Computed values

LDA run on B2 CdGd finished: calculated energy band gap = 0.00 eV
rev-vdW-DF2 run on ordered GeS0.25Se0.5Te0.25 (Pm) finished: cell length a = 4.467 Å, b-axis length = 3.919 Å, lattice parameter c = 11.02 Å, mass density = 5.235 g/cm³, mean NN distance = 2.563 Å, lattice parameter β (conventional cell) = 90.65 deg
HSE06 run on Bi2MnTe4, 2D sheet finished: calculated energy band gap = 1.47 eV
PBE run on Hf2Rh3Zn3 (P4mm), +1% biaxial strain in the (001) plane finished: V/N = 16.1 Å³/atom
SevenNet-l3i5 (machine-learned potential) run on ordered CdS0.5Se0.5 (P3m1), +2.25% biaxial strain in the (0001) plane finished: lowest zone-center optical phonon frequency (negative if imaginary) = 39.57 cm-1
PBEsol run on ordered Zr0.75Ti0.25N (Imma) finished: V/N = 11.3 Å³/atom
LDA run on In2GaAl2P5 (Cm) finished: m_e* = 0.12 m₀
GFN1-xTB (tight binding) run on CSi5 (P-3m1) finished: V/N = 18.3 Å³/atom